Simulation summary

wolframite-type scandium tantalate, Bi on the Ta site, on 1 of 4 sublattice sites / HSE06 / lattice parameter a 4.825 Å / unit cell dimension b 5.714 Å / c-axis length 5.150 Å / ⟨dNN⟩ (dopant site, 6-fold coordination) 2.083 Å / relative change in volume per atom 1.832 %
SrPd4Bi2 in P42/mnm, #136 / PET-OMat-S (machine-learned potential) / compression modulus 82 GPa
Mg2GaGe in P21/m, #11 / HSE06 / theoretical band gap 0.00 eV
CaCo2P2 in P4/nmm, #129 / HSE06 / theoretical band gap 0.00 eV
CaPd4In2 (100) in P42/mnm, #136, film thickness 3.9 Å / PBEsol / work function Φ 4.16 eV
Ba5Ca in P4/mmm / vdW-DF-cx / density of states within about 0.2 eV of the Fermi energy 0.987 states/eV per atom
CoPt3 in R-3m, (11-20) surface, 13.6 Å film / PBEsol / magnetization M 0.70 Bohr magnetons per atom
Sc9ZrIn2 in P4/mmm, #123, Y on the Sc site (site 1 of 4), on 1 of 18 sublattice sites / PBEsol / substitution energy E_sub 0.29 eV
Ta4FeP in P4/mcc, #124, W on the Ta site, on 1 of 16 sublattice sites / HSEsol / density of states within about 0.4 eV of the Fermi energy 0.494 states/eV per atom
YNiZnSi2 in I-4m2, #119 / r2SCAN / formation energy -0.69 eV/atom
Pd2Au2Bi, (100)-oriented film, thickness t ≈ 14 Å (ordered-cell indices), Pt substitution at the outermost Au sites / HSE12 / theoretical band gap 0.00 eV
Ba2SrB2O6 in C2/m / SevenNet-l3i5+D3(BJ) (machine-learned potential) / formation energy -2.90 eV/atom
SrInP in P3m1, #156, Zn on the In site, on 1 of 9 sublattice sites / PBEsol (remark: doubtful) / substitution energy E_sub 0.41 eV
MnZnGa4O8 in F-43m / WC / magnetization M 0.36 Bohr magnetons per atom
L10 AuCu in P4/mmm, #123, Li on the Au site, on 1 of 16 sublattice sites / r2SCAN / lattice parameter a 2.830 Å / c-axis length 3.599 Å / ⟨dNN⟩ (dopant site, 12-fold coordination) 2.709 Å / relative change in volume per atom -0.765 %
VMo2TaS8 in P-6m2, neutral S vacancy (site 4 of 4), 36-atom cell / r²SCAN+D3(BJ) / largest on-site spin moment 1.688 μ_B
Mn3Ga2Al2 in C2/m, #12 / HISS / density of states within about 0.2 eV of the Fermi energy 0.323 states/eV per atom / spin polarization P close to the Fermi level -24.99 % / largest on-site spin moment 3.953 μ_B
CaAlSi (100) in I41md, #109, film thickness 4.2 Å / HSE06 (remark: doubtful: it includes the strain energy of another functional's geometry) / surface energy γ 0.92 J/m2
BeCd4SSe4 in R3m, #160 / PET-OMAD-S+D3(BJ) (machine-learned potential) / shear modulus (VRH average) 16.39 GPa / E_VRH 45.10 GPa / elastic stiffness c11 80.04 GPa / elastic stiffness c12 46.15 GPa / elastic stiffness c13 46.32 GPa / elastic stiffness c33 112.3 GPa
KCu2BiCl6 in P-1, #2, neutral interstitial Ar atom, calculated in a cell of 30 atoms / HSE06 / theoretical widest DOS gap near the Fermi level EF 3.098 eV / theoretical HOMO-LUMO energy gap ΔEHL 3.098 eV
Sc2HfPd3Ge3 (110) in Amm2, #38, film thickness 7.3 Å / r2SCAN / work function Φ 4.34 eV
tungsten ditelluride in P-6m2, #187, nanosheet, 1-layer / r²SCAN+rVV10 / theoretical minimum direct band gap 1.178 eV
CoNiCu2 (11-20) in R-3m, #166, film thickness 3.7 Å / HSE06 / theoretical band gap 0.00 eV
Co2PdSi2 in P4/mbm, #127 / r²SCAN+rVV10 / formation energy -0.44 eV/atom